Calculated properties

| compound | symmetry | method | net magnetization [μ_B/atom] |
|---|---|---|---|
| B1 O4 Pa1 | I4$_1$/amd, No. 141 | r2SCAN meta-GGA | 0.0 |
| Au3 Bi2 Na3 | R$\bar{3}$m, No. 166 | r²SCAN+rVV10 | 0.0 |
| Ca1 Ga1 Sn1 | P6$_3$/mmc, No. 194 | r2SCAN meta-GGA | 0.0 |
| Ba1 K2 Nb3 O9 | P4/mmm, No. 123 | r2SCAN meta-GGA | 0.0 |
| Li2NiCoO4 | P2/c | r²SCAN+U | 0.0 |
| ordered CsSn$_{0.5}$Ge$_{0.5}$Br$_3$ | P2$_1$/m, No. 11 | r2SCAN meta-GGA | 0.0 |
| Bi1 C1 Zr2 | P6$_3$/mmc, No. 194 | r2SCAN meta-GGA | 0.0 |
| CaGeAs | Cmcm | r2SCAN meta-GGA | 0.0 |